Computed values

DFT-r2SCAN run on Sc8P3NS4 (R-3m) finished: plasma frequency = 3.74 eV, rms band velocity at the Fermi level = 5.20 ×10⁵ m/s, λ × ρ0 = 19.4 ×10⁻¹⁶ Ω m², ωp,min = 3.33 eV, max. plasma freq. = 3.93 eV, ρλ product along the best axis = 17.8 ×10⁻¹⁶ Ω m²
DFT-r2SCAN run on TiVIrAl (F4̄3m) finished: energy separation between the spin-up and spin-down valence band maxima = 0.63 eV, energy separation between the spin-up and spin-down conduction band minima = 0.22 eV
DFT-r2SCAN run on LaRhAu (Pmma) finished: unscreened Drude plasma frequency ħω_p = 3.64 eV, lowest of the three principal unscreened plasma energies = 3.17 eV, ħω of the lowest plasmon = 10.26 eV, total solar absorptance of an opaque surface = 48 %, daylight transmission at 10 nm thickness = 18 %, energy width ΔE of the hyperbolic window = 0.00 eV
DFT-r2SCAN run on Nb4FeGe (P4/mcc) finished: plasma frequency = 1.83 eV, rms band velocity at the Fermi level = 1.65 ×10⁵ m/s, λ × ρ0 = 26.8 ×10⁻¹⁶ Ω m², ωp,min = 1.71 eV, max. plasma freq. = 2.03 eV, ρλ product along the best axis = 25.2 ×10⁻¹⁶ Ω m²